Computed values

According to r²SCAN+rVV10//rev-vdW-DF2, splitting of Al(CH3)3Cl* into Al(CH3)2Cl* + CH3* on the mixed aluminum/scandium-terminated Al3Sc(111) surface (remark: this method puts whole depositions too far uphill; an adsorbate has partly split) has a ΔE_rxn (species adsorbed separately) of -0.68 eV.

According to rev-vdW-DF2//r²SCAN+rVV10, the reaction MoOCl4 → MoOCl4* (between the inhibitors) at a full inhibitor layer of butanethiol (bound by BuSH → C4H9S* + ½ H2; 5.9 per nm²) on bare Mo(110) (1.54 nm² cell) (remark: not checked against measurements; the inhibitors move aside, over an unknown barrier) has an adsorbed-product state energy with respect to the isolated reactants of -1.66 eV.

According to rev-vdW-DF2//r²SCAN+rVV10, the reaction Cl* + H* → HCl(g) (recombinative desorption) at the two atoms of one dimer (Si-Cl and Sn-H) on otherwise H-terminated Si(001)-(2×1) (surface cell area 2.36 nm²) (remark: not checked against measurements) has a reaction energy ΔE_r to the isolated products of 2.01 eV, a reaction energy with products still adsorbed of 1.72 eV and a product desorption energy of 0.29 eV.

At the optB88-vdW//rev-vdW-DF2 level, *Mo(OH) → *MoO + *H on Mo3Si(110) (Si-terminated) (remark: this method puts whole depositions too far uphill) shows a ΔE_rxn (species adsorbed separately) of -0.01 eV.